DFT results

PdPt2Cu2 [Cmmm] by r2SCAN → imaginary part of the interband dielectric function at 0.5 eV 94, imaginary part of the interband dielectric function at 0.75 eV 63, imaginary part of the interband dielectric function at 1 eV 45, imaginary part of the interband dielectric function at 1.25 eV 33, imaginary part of the interband dielectric function at 1.5 eV 25, imaginary part of the interband dielectric function at 2 eV 17
TiNiIr2 [P4/mmm] by r2SCAN → imaginary part of the interband dielectric function at 3 eV 31, imaginary part of the interband dielectric function at 5 eV 8.1
SrRhAgAs [P4/nmm] by r2SCAN → imaginary part of the interband dielectric function at 0.5 eV 46, imaginary part of the interband dielectric function at 0.75 eV 40, imaginary part of the interband dielectric function at 1 eV 33, imaginary part of the interband dielectric function at 1.25 eV 23, imaginary part of the interband dielectric function at 1.5 eV 15, imaginary part of the interband dielectric function at 2 eV 9.3
Ta2NbRu3 [P4/mmm] by r2SCAN → imaginary part of the interband dielectric function at 0.5 eV 74, imaginary part of the interband dielectric function at 0.75 eV 69, imaginary part of the interband dielectric function at 1 eV 44, imaginary part of the interband dielectric function at 1.25 eV 38, imaginary part of the interband dielectric function at 1.5 eV 30, imaginary part of the interband dielectric function at 2 eV 26
MgZn4Sn [F-43m] by r2SCAN → imaginary part of the interband dielectric function at 3 eV 6.3, imaginary part of the interband dielectric function at 5 eV 1.3
SrPtGe2 [R-3m] by r2SCAN → imaginary part of the interband dielectric function at 3 eV 7.7, imaginary part of the interband dielectric function at 5 eV 8.6
LaRh4Se8 [R-3m] by r2SCAN → imaginary part of the interband dielectric function at 0.5 eV 14, imaginary part of the interband dielectric function at 0.75 eV 3.4, imaginary part of the interband dielectric function at 1 eV 1.7, imaginary part of the interband dielectric function at 1.25 eV 2.9, imaginary part of the interband dielectric function at 1.5 eV 8.7, imaginary part of the interband dielectric function at 2 eV 15
MgIr2Sn [P4/mmm] by r2SCAN → imaginary part of the interband dielectric function at 3 eV 14, imaginary part of the interband dielectric function at 5 eV 7.8
AgAu5Bi [P4/mmm] by r2SCAN → imaginary part of the interband dielectric function at 3 eV 7.8, imaginary part of the interband dielectric function at 5 eV 4.3
Y6GaP2Se3 [C2/m] by r2SCAN → imaginary part of the interband dielectric function at 3 eV 7.1, imaginary part of the interband dielectric function at 5 eV 7.0
Y2Rh5Zn5 [Pmmm] by r2SCAN → imaginary part of the interband dielectric function at 3 eV 10, imaginary part of the interband dielectric function at 5 eV 5.6
Ba2MgAg6Al [R-3m] by r2SCAN → imaginary part of the interband dielectric function at 0.5 eV 74, imaginary part of the interband dielectric function at 0.75 eV 59, imaginary part of the interband dielectric function at 1 eV 34, imaginary part of the interband dielectric function at 1.25 eV 25, imaginary part of the interband dielectric function at 1.5 eV 20, imaginary part of the interband dielectric function at 2 eV 9.3